{"formula": "pristine tungsten (110) substrate", "case": "surface W atom (bonded to 10 W, and to 2 C of the adsorbate; 0.1 Å above the adsorbate-free surface's top heavy atom) beside intact adsorbed 1,3-dimethylimidazol-2-ylidene, areal coverage of 0.88 per square nanometer", "xc": "RPBE ΔSCF on r2SCAN+rVV10 geometries", "remark": "its lab check passed, but had no case like this", "EB(W 4f7/2) (EF = 0, calibrated to one experimental line) [eV]": 31.28, "W 4f7/2 binding energy shift relative to the substrate peak [eV]": -0.11}